TS2 structure on the Zn–Se cleavage pathway of Zn(OH)(H₂O)₂-SeH (a molecular model of ZnSe) reacting with HCl in water, 3 further explicit waters, etchant at 1 mol/L, its parts already together, a path on which the metal first binds the new group; at this point: Zn-Se breaks; B3LYP-D4/C-PCM; Zn–Se(leaving group) distance: 3.347 Å; modulus of the imaginary frequency ωi: 81 cm^-1